{"compound": "Si(100)-(2×1):H,NH2 with one of each on every dimer and all NH2 along the same edge of the row", "system": "O atom (in Cl2MoO; bonded to Mo) of reacted MoO2Cl2 (split into Cl2MoO (on N) and O (on Si)), surface coverage 0.85 nm⁻²", "method": "r²SCAN ΔSCF on r²SCAN+rVV10 geometries", "remark": "not checked against measurements; other products may be lower", "O 1s core-level shift (CLS) from the line of O bound to Mo in gas-phase MoO2Cl2 [eV]": -3.54, "initial-state component of the O 1s binding energy shift with respect to O bound to Mo in gaseous MoO2Cl2 [eV]": -1.84, "final-state term of ΔBE(O 1s) vs. gas-phase MoO2Cl2 (reference O bonded to Mo) [eV]": -1.70}
{"compound": "the aqueous cleavage of the Ga-P bond of Ga(OH)2(H2O)-PH2 (a cluster model of GaP) by acetic acid", "system": "3 further explicit waters, etchant at 1 mol/L, a path on which the metal first binds the new group", "method": "ωB97M-V/SMD//B3LYP-D4", "remark": "this method missed its lab check; the change with temperature is unreliable; the metal has fewer neighbors than in many solids, so may react far more easily than its film; the metal may hold too few waters; ωB97M-V's barriers on metals are below measured ones", "ΔG‡ at 80 °C (maximum rise in G from the reactants or any prior minimum) [kJ/mol]": 74.6, "decadic logarithm of the Eyring–Polanyi rate per bond in s⁻¹ at 80 °C with etchant at 1 mol dm⁻³": 1.8}
{"compound": "gas-phase protolysis Pt(acac)2 + HI → Pt(acac)I + Hacac", "system": "Hacac: acetylacetone (enol), acac: acetylacetonate", "method": "transition-state theory with Eckart tunneling on PBE0-D3(BJ)//ωB97X-D3(BJ)", "remark": "the same calculation in ωB97M-V missed its lab check on rates", "log10(k∞/cm³ molecule⁻¹ s⁻¹) at 100 °C": -26.1, "log10(k∞/cm³ molecule⁻¹ s⁻¹) at 200 °C": -23.3, "log10(k∞/cm³ molecule⁻¹ s⁻¹) at 300 °C": -21.6, "log10(k∞/cm³ molecule⁻¹ s⁻¹) at 400 °C": -20.3}
{"compound": "Cu self-adatom on Cu(100) in the presence of 0.25 ML O", "method": "PBEsol", "remark": "not checked against measurements; the added element's arrangement is assumed", "adatom migration barrier for hopping in the most favorable direction [eV]": 0.784}
{"compound": "dipolar dissociation (DD) channel e⁻ + NiH2 → H⁻ + [NiH]⁺ + e⁻ (gas phase)", "method": "B2GP-PLYP-D3(BJ)//ωB97X-D3(BJ)", "remark": "not checked against measurements; a ground state's spin is unsure", "thermochemical threshold at 0 K [eV]": 9.83}
{"compound": "polar orthorhombic (Pca21) ZrO2", "system": "(111) film at 0% biaxial strain, lowest unconstrained path found for polarization reversal in 32 formula units", "method": "r2SCAN", "remark": "not checked against measurements", "polarisation switching barrier [meV per formula unit]": 41.0}
{"compound": "bare Co(0001) surface", "system": "reaction Hf(NO3)4 → HfN4O12* (with its ring open), simulation cell cross-section 0.84 nm²", "method": "rev-vdW-DF2//r²SCAN+rVV10", "remark": "r2SCAN+rVV10 missed its lab check on barriers; a lower path may exist", "ETS − E(separated reactants) [eV]": -2.06}
{"compound": "tetragonal (P42/nmc) ZrO2 with Mg on 3.12% of the cation sites and W on 3.12% of the cation sites", "system": "stress-free, one quasi-random Zr30MgWO64 cell", "method": "r²SCAN+rVV10", "Born effective charge Z* of Mg (average) [e]": 2.33, "Born effective charge Z* of Zr (average) [e]": 5.43, "Born effective charge Z* of W (average) [e]": 6.85, "Born effective charge Z* of O (average) [e]": -2.69}
{"compound": "decomposition of surface-bound CH3CNHCH to surface-bound CH3CNHC and hydrogen adatom on Rh(111)", "method": "rev-vdW-DF2", "remark": "this method missed its lab check", "forward barrier Ea,fwd, referenced to the adsorbed reactant [eV]": 0.76}
{"compound": "CH2CO/Ru(10-11)", "method": "r²SCAN+rVV10//rev-vdW-DF2", "remark": "the same calculation in rev-vdW-DF2 missed its lab check on binding energies", "harmonic ΔG_ads at 200 °C, 10 Pa [eV]": -1.48, "harmonic ΔG_ads at 300 °C, 10 Pa [eV]": -1.20, "harmonic ΔG_ads at 400 °C, 10 Pa [eV]": -0.92}
{"compound": "free pair of neutral oxygen and molybdenum atoms", "system": "lowest state identified, negative values mean the molybdenum end is negative", "method": "scalar-relativistic r²SCAN", "dipole moment with the atoms 0.15 Å apart [D]": 0.07, "dipole moment with the atoms 0.2 Å apart [D]": 2.11, "dipole moment with the atoms 0.25 Å apart [D]": 2.48, "dipole moment with the atoms 0.3 Å apart [D]": 2.71, "dipole moment with the atoms 0.35 Å apart [D]": 2.74, "dipole moment with the atoms 0.4 Å apart [D]": 2.48}
{"compound": "the gas-phase ion-pair formation e⁻ + MoOCl(NEtMe) → MoCl(NEtMe)⁺ (rearranged) + O⁻ + e⁻", "method": "PBE0-D3(BJ)//ωB97X-D3(BJ)", "remark": "not checked against measurements; a ground state's spin is unsure", "thermochemical threshold at 0 K [eV]": 11.60}
{"compound": "a Si dangling bond (backed by three C) with N in place of the Si near the interface of SiO2 on the polar faces of 4H-SiC", "system": "0.8 Å into the 4H-SiC from interface 1, the Si face, (0001), of 4H-SiC against SiO2", "method": "HSE06", "remark": "one site in one model", "total spin magnetisation in charge state +1 [μ_B]": 1, "nearest-neighbor distance of the N atom, to C, charge state +1 [angstrom]": 1.528, "atomic charge of N in the intrinsic atomic orbital basis, charge state +1 [e]": 0.00, "largest local magnetic moment by Hirshfeld analysis, on N, charge state +1 [μ_B]": 0.45}
{"compound": "gas-phase reaction AlH2(NEt2) → AlH + HNEt2", "method": "ωB97M(2)//PBE0-D3(BJ)", "remark": "not checked against measurements; the program warned about an electronic state", "ΔH‡ (298 K), one step [kJ/mol]": 284.7}
{"compound": "gas-phase reaction MoOBr4 → MoOBr3 + Br", "method": "ωB97M-V//PBE0-D3(BJ)", "remark": "unsure, as CCSD(T) disagrees", "BDE at 298 K [kJ/mol]": 99.9, "Gibbs free energy change of the reaction at 298 K and 1 bar [kJ/mol]": 54, "Gibbs free energy change of the reaction at 500 K and 1 bar [kJ/mol]": 22, "Gibbs free energy change of the reaction at 700 K and 1 bar [kJ/mol]": -8}
{"compound": "zinc-blende Ge0.5Si0.5", "system": "substitutional Bi impurity at the Ge site, ordered structure, +1 charge state, defect concentration 1×10²⁰ cm⁻³, 300 K, RTA, electron-phonon scattering neglected", "method": "r²SCAN + T-matrix and Boltzmann transport", "remark": "this method missed its lab check on dopants that give free carriers; the real, disordered material conducts heat much less well", "phonon frequency at 50% cumulative lattice thermal conductivity [THz]": 1.7, "MFP below which phonons contribute 50% of the lattice thermal conductivity [nm]": 130}